Calculated properties

## Pt2Ga3 in P-3m1, no. 164
GGA-PBEsol results
density of states within about 0.2 eV of the Fermi level: 0.231 states/eV per atom

## LiC6 in P6/mmm, (10-10) surface, 3.7 Å film
r²SCAN results
density of states within about 0.2 eV of the Fermi level: 0.165 states/eV per atom

## Td-tungsten ditelluride, 2D slab, 1 layer
GGA-PBE results
remark: doubtful: the k-mesh, or the interpolation on it, may be too coarse
density of states within about 0.2 eV of the Fermi level: 0.174 states/eV per atom

## MnGa2S4 (manganese thiogallate) in R3m, no. 160, 2D slab, 1 layer
LDA results
density of states within about 0.2 eV of the Fermi level: 0.281 states/eV per atom
spin polarisation near the Fermi level: 15.77 %
largest spin moment on one atom: 4.225 μB

## (10-10)-oriented delta′-niobium nitride surface in P63/mmc, no. 194, 7.7 Å film
GGA-PBE results
density of states within about 0.2 eV of the Fermi level: 0.451 states/eV per atom

## Mo (molybdenum), (110) slab, 11.1 Å film
r²SCAN results
density of states within about 0.2 eV of the Fermi level: 0.736 states/eV per atom

## (11-20)-oriented PbSiGe2 surface in R3m, no. 160, 6.3 Å film
GGA-PBEsol results
density of states within about 0.2 eV of the Fermi level: 0.504 states/eV per atom

## (001)-oriented CoAl4 surface in I4/m, no. 87, 5.7 Å film
optB88-vdW results
remark: doubtful
density of states within about 0.2 eV of the Fermi level: 0.979 states/eV per atom

## NbSe2 (niobium diselenide) in P63/mmc, no. 194, 2D slab, 1 layer
optB88-vdW results
density of states within about 0.2 eV of the Fermi level: 0.941 states/eV per atom

## LaIrSi3 in I4mm, (100) surface, 8.5 Å film
r²SCAN+rVV10 results
density of states within about 0.2 eV of the Fermi level: 0.454 states/eV per atom

## TiSnSe4 in P2/m, sheet, 1 layer
LDA results
density of states within about 0.2 eV of the Fermi level: 0.214 states/eV per atom

## Al4N3P in P3m1, no. 156
PBE+D3(BJ) results
density of states within about 0.2 eV of the Fermi level: 0.057 states/eV per atom

## MnCoS2 in R-3m, no. 166
GGA-PBE results
density of states within about 0.2 eV of the Fermi level: 0.506 states/eV per atom
mean Fermi velocity: 4.394 10⁵ m/s
spin polarisation near the Fermi level: 11.86 %
largest spin moment on one atom: 3.911 μB

## CrB-type strontium monosilicide
PBE+rVV10L results
density of states within about 0.2 eV of the Fermi level: 0.386 states/eV per atom

## NiCu2Al3, slab cut parallel to the (10-10) plane, about 7 Å thick ({211} on the underlying cubic axes), with In for the outermost Al
GGA-PBE results
density of states within about 0.2 eV of the Fermi level: 0.382 states/eV per atom

## rock salt germanium carbide
LDA results
density of states within about 0.2 eV of the Fermi level: 0.428 states/eV per atom
mean Fermi velocity: 6.998 10⁵ m/s